Calculated properties

With r2SCAN, we obtain for SnAg2Pd9 in P4/mmm, no. 123 a product of resistivity and electron mean free path along the least favourable axis of 13.9 ×10⁻¹⁶ Ω m². With r2SCAN, we obtain for HfCu2Bi2O4Se2 in I4/mmm, no. 139 a VB1–VB2 splitting of 0.44 eV.